Computed values

BaAuIn3 (#107) by hybrid DFT (HSE06) → formation energy -0.6 eV per atom
Zr4Pd4Li3Ag (#44) by DFT-PBEsol → formation energy -0.4 eV per atom
KAgZn3SO3 (#8) by DFT (r2SCAN) → formation energy -1.2 eV per atom
dolomite-type BaB2SnO6 by DFT-PBEsol → formation energy -2.5 eV per atom
TiZr2Se3S3 (#1) by MACE-MPA-0+D3(BJ) (machine-learned potential) → formation energy -1.4 eV per atom
LaWN2 (#123) by r2SCAN+SOC → formation energy -1.2 eV per atom
Sc2B (#164) by DFT (LDA) → formation energy 0.0 eV per atom
W2IrPt (#139) by SCAN (remark: doubtful: it includes the strain energy of another functional's geometry) → formation energy -0.3 eV per atom
MgScGaO4 (Imma) by DFT (r2SCAN) → formation energy -3.0 eV per atom
Cs2SrCdCl6 (Fm-3m) by DFT (r2SCAN) → formation energy -2.2 eV per atom
Cs2K2GaI5 (#5) by PET-MAD-S 1.6 (machine-learned potential) → formation energy -1.5 eV per atom
CaIn2O4 (Cmcm) by OFR2 (remark: doubtful: it includes the strain energy of another functional's geometry) → formation energy -2.1 eV per atom